{"compound": "Sr2Ag3ZnAl4", "space_group": "P-4m2, no. 115", "method": "PET-OMAD-S (machine-learned potential)", "incompressibility [GPa]": 61}
{"compound": "Ca2La2Ag8Si7Ge", "space_group": "Imma, no. 74", "system": "dopants far apart", "method": "DFT-HSE06", "density of states within about 0.4 eV of the Fermi energy [states/eV per atom]": 0.228}
{"compound": "PdAu2Zn6", "space_group": "C2/m", "method": "DFT-r2SCAN", "density of states within about 0.2 eV of the Fermi energy [states/eV per atom]": 0.196}
{"compound": "LuF3", "space_group": "Pm-3m", "system": "neutral Lu interstitial, 32-atom cell, Lu-rich", "method": "N12", "remark": "doubtful: it includes the strain energy of another functional's geometry", "ΔEf [eV]": 5.02}
{"compound": "NbPdGe", "space_group": "P-62m, no. 189", "system": "Pd(Ge)⁰ center (next to 3 Nb and 6 Pd), 27-atom supercell, elemental reference states", "method": "DFT-r2SCAN", "ΔEf [eV]": 0.99}
{"compound": "Ge2Mg2SeS2Te", "space_group": "Cm", "method": "B3LYP", "remark": "doubtful: it includes the strain energy of another functional's geometry", "ΔH_mix relative to Ge2Mg2S3Te (Cm) and Ge2Mg2Se3Te (Cm) [meV/atom]": 12.23}
{"compound": "Ru4Zn2GaGe", "space_group": "P4/mmm, no. 123", "system": "Si(Ge) center, 1 out of 4", "method": "r2SCAN+D3(BJ)", "remark": "doubtful: it includes the strain energy of another functional's geometry", "substitutional energy [eV]": -0.87}
{"compound": "Y3AuZn2", "space_group": "P-3m1", "system": "(10-10) surface, 13.0 Å film", "method": "HSE12", "work function Φ [eV]": 3.44}
{"compound": "AlSCl", "system": "V(S)⁰ center in a sheet, cell size N_atoms = 36", "method": "DFT-r2SCAN", "theoretical widest gap in the density of states around EF [eV]": 2.861, "theoretical energy separation between the highest filled and lowest empty states [eV]": 2.861}
{"compound": "BaIrRh2In4(10-10) slab", "space_group": "R-3m, no. 166", "system": "3.9 Å thick", "method": "DFT-HSE06", "remark": "doubtful: it includes the strain energy of another functional's geometry", "surface energy γ [J/m2]": 0.99}
{"compound": "Ta3Mo", "space_group": "P-1, no. 2", "method": "DFT-r2SCAN", "length of lattice vector a [angstrom]": 3.259, "b lattice parameter [angstrom]": 4.590, "unit-cell parameter c [angstrom]": 9.700}
{"compound": "Mg2MnNi3(10-10) slab", "space_group": "P63/mmc, no. 194", "system": "4.2 Å thick", "method": "PBEsol+SOC", "work function Φ [eV]": 3.91}
{"compound": "NiGaSnSiO6", "space_group": "R3, no. 146", "method": "DFT-PBEsol", "total magnetic moment per atom [Bohr magnetons per atom]": 0.15}
{"compound": "Li4SnO4", "space_group": "Cmcm, no. 63", "method": "mBEEF", "E_f [eV per atom]": -2.10}
{"compound": "MgCd4HgTe6", "space_group": "Cm", "system": "neutral Mg interstitial, 36-atom cell, from the pure elements", "method": "vdW-DF", "remark": "doubtful: it includes the strain energy of another functional's geometry", "ΔEf [eV]": 0.11}
{"compound": "TaPt2", "space_group": "Immm, no. 71", "method": "DFT-HSE06", "theoretical band-gap energy [eV]": 0.00}
{"compound": "Cd5ZnSeTe5", "space_group": "Cm, no. 8", "system": "Cu(i)⁰ center, 36-atom supercell, elemental reference states", "method": "DFT-HSE06", "remark": "doubtful: it includes the strain energy of another functional's geometry", "ΔEf [eV]": 1.74}
{"compound": "Sn2PtSe6", "space_group": "P-31m, no. 162", "system": "two-dimensional crystal, number of layers: 1", "method": "r2SCAN+rVV10+SOC", "electron affinity [eV]": 4.63}
{"compound": "V4Fe5Ga(110) slab", "space_group": "P4/mmm, no. 123", "system": "8.0 Å thick", "method": "DFT-PBEsol", "mean NN distance [angstrom]": 2.329, "film thickness t from the outermost nuclear positions [angstrom]": 6.690, "min. internuclear distance [angstrom]": 2.213}
{"compound": "V3C2", "space_group": "P4/mbm, no. 127", "method": "DFT-PBEsol", "incompressibility [GPa]": 309}
{"compound": "Sc2ZrO(100) slab", "space_group": "Cmmm, no. 65", "system": "7.2 Å thick", "method": "DFT (LDA)", "work function Φ [eV]": 3.13}
{"compound": "RuNi4Al5", "space_group": "P4/mmm, no. 123", "system": "Cd(Al) center (site 3 of 3), 1 out of 20", "method": "r2SCAN+SOC", "density of states within about 0.4 eV of the Fermi energy [states/eV per atom]": 0.447}
{"compound": "Ti4FeRu3Al8", "space_group": "P-43m", "method": "MACE-MPA-0+D3(BJ) (machine-learned potential)", "arithmetic mean of the Voigt and Reuss shear moduli [GPa]": 43.05, "Young's modulus (Voigt–Reuss–Hill average) [GPa]": 119.7, "largest normal-mode wavenumber at the simulation cell's Brillouin-zone center [1/cm]": 419.4, "ΔH_mix relative to TiRuAl2 (F-43m) and TiFeAl2 (F-43m) [meV/atom]": -1.374, "Poisson's ratio (Voigt–Reuss–Hill average)": 0.391}
{"compound": "CaPtCuGa2", "space_group": "I-4m2", "system": "neutral Ga-on-Cu antisite, 25-atom cell", "method": "DFT-PBEsol", "density of states within about 0.4 eV of the Fermi energy [states/eV per atom]": 0.458}
{"compound": "HfVGa", "space_group": "Imma, no. 74", "system": "Ti(V) center, 1 out of 12", "method": "DFT-HSE06", "density of states within about 0.4 eV of the Fermi energy [states/eV per atom]": 0.688}
{"compound": "CaAg4P2", "space_group": "Cmmm, no. 65", "method": "DFT-PBEsol", "E_f [eV per atom]": -0.35}
{"compound": "Sc2Ni2Zn", "system": "(010)-cut slab, slab thickness of about 8 Å, indexed in the ordered cell, Ni atoms nearest the surface replaced with Pt", "method": "DFT-HSE06", "density of states within about 0.2 eV of the Fermi energy [states/eV per atom]": 0.545, "spin polarization near the Fermi level [%]": 17.53, "maximum local spin moment [Bohr magnetons]": 0.339}
{"compound": "Pb3O4", "space_group": "P42/mbc, no. 135", "system": "In(Pb) center (6-fold site), 1 out of 12", "method": "DFT-r2SCAN", "theoretical widest gap in the density of states around EF [eV]": 1.602, "theoretical energy separation between the highest filled and lowest empty states [eV]": 0.000, "observed": "undoped Pb3O4 (red lead, P42/mbc): band gap = 2.14 eV"}
{"compound": "Cd3SeTe2", "space_group": "Cc", "system": "(010) surface, 13.5 Å film", "method": "HISS", "theoretical lowest direct bandgap [eV]": 2.210}
{"compound": "Sr2Ni2As2N", "space_group": "C2/m, no. 12", "method": "DFT-PBEsol", "remark": "without LO-TO splitting", "highest phonon wavenumber at q = 0 (without LO–TO splitting) [1/cm]": 765}
{"compound": "Ru3Co2Ni2(010) slab", "space_group": "Cm, no. 8", "system": "3.9 Å thick", "method": "HISS", "remark": "doubtful: the run may have ended in a false, metastable or unconverged electronic or spin state", "work function Φ [eV]": 4.22}
{"compound": "TaRh(101) slab", "space_group": "P4/mmm, no. 123", "system": "4.6 Å thick", "method": "HISS+SOC", "density of states within about 0.2 eV of the Fermi energy [states/eV per atom]": 0.877}